Within PBEsol, Pca2₁ HfO₂ with Al on 3.12% and V on 3.12% of the cation sites (stress-free, one quasi-random Hf30AlVO64 cell, single domain, axis 1 the long one and 3 along the polarization as counted from fluorite) (remark: not checked against measurements) is found to have an e33 piezoelectric coefficient of -1.51 C/m², an e31 piezoelectric coefficient of -2.56 C/m², an e32 piezoelectric coefficient of -1.69 C/m², an e15 piezoelectric coefficient of -0.45 C/m² and an e24 piezoelectric coefficient of 0.82 C/m². Mg-Si co-doped wurtzite GaN with 25% Mg and 25% Si on the cation sites (stress-free, one quasi-random Ga24Mg12Si12N48 cell) was studied in HSE06 (remark: this method missed its lab check), where its theoretical bandgap energy (counting any defect levels) equals 3.2 eV. the reaction CF₃CH₂CHF₂⁺(g) → CHF₂CH₂CF₂(g) + F⁺(g) (parent molecule: 1,1,1,3,3-pentafluoropropane) was studied in ωB97M-V//ωB97X-D3(BJ) (remark: not checked against measurements; the ion is at best metastable), where its dissociation energy (T = 0 K) equals 10.88 eV. Within r2SCAN, monoclinic (P21/c) Hf0.5Zr0.5O2 with Ti on 6.25% of the cation sites (clamped to the polar phase's (001) plane at -1% biaxial strain, in its own lowest orientation, one quasi-random Hf15Zr15Ti2O64 cell) (remark: not checked against measurements) is found to have an energy difference from the polar Pca2_1 film, E − E_film(Pca2_1) of -49.5 meV per formula unit. The reaction InMe3 → InMe2* + Me* (dissociative adsorption) on adsorbate-free Ru(0001) (1.01 nm² cell) was studied in r2SCAN+rVV10 (remark: not checked against measurements), where its energy of reaction, from isolated reactants to product equals -2.92 eV and its reaction energy at the most stable site found, from separated reactants to product equals -3.01 eV. Within transition-state theory on ωB97M-V//r2SCAN+rVV10, the reaction O-H* + HfCp2Cl2 → O-Hf(C5H5)Cl2* + CpH (HfCp2Cl2 = dichlorobis(cyclopentadienyl)hafnium) on non-crystalline Ta₂O₅ with 4.7 surface OH groups per square nanometer (1.27 nm² cell, gas at 10 Pa) (remark: r2SCAN+rVV10 missed its lab check on sticking probabilities; one patch of a glass that a learned potential made; the slab has a lower form; with estimated vibrations) is found to have a log10(r_net / s⁻¹) per site at 150 °C, competing reactions neglected of -4.7, a log10(r_net / s⁻¹) per site at 250 °C, competing reactions neglected of -1.8, a log10(r_net / s⁻¹) per site at 350 °C, competing reactions neglected of -1.6 and a log10(r_net / s⁻¹) per site at 450 °C, competing reactions neglected of -1.7. Within LDA + Kubo-Greenwood on PBEsol geometries, oxygen atoms randomly occupying nitrogen lattice sites in W₂N (ditungsten nitride) (space group I4₁/amd, tetragonal) (3.1 per 100 lattice sites, or 9% of the N sites, atoms at rest, averaged over directions) (remark: not checked against measurements) is found to have a ρ0 of 27.8 μΩ cm and a concentration-normalised residual resistivity of the defects of 8.9 μΩ cm per % of sites. Within HSE06 on r2SCAN geometries, an O atom (bonded to 1 In and 3 Zn at 1.95 to 2.16 Å) in amorphous InZnO_x (In/Zn = 1/1) (defect-free, quenched sample 4) (remark: such values missed their lab check; a learned potential made the glass) is found to have a NQCC C_Q for ¹⁷O of 3.10 MHz.